Computed values

Compound & System & Theory & Remark & Result \\
\hline
gaseous Hf(CH2tBu)Cl3⁺ & doublet, rearranged, cation of: trichloro(neopentyl)hafnium & ωB97X-D3(BJ) & - & minimum interatomic separation between Hf and C 2.471 Å; minimum interatomic separation between Hf and Cl 2.284 Å \\
polar orthorhombic (Pca21) Hf0.5Zr0.5O2 with Gd on 3.12% of the cation sites and Ta on 3.12% of the cation sites & stress-free, one quasi-random Hf15Zr15GdTaO64 cell, single domain, axis 1 the long one and 3 along the polarization as counted from fluorite & r2SCAN+rVV10 & not checked against measurements & stiffness tensor element c11 381 GPa; stiffness tensor element c22 398 GPa; stiffness tensor element c33 382 GPa; stiffness tensor element c23 129 GPa; stiffness tensor element c13 112 GPa; stiffness tensor element c12 149 GPa \\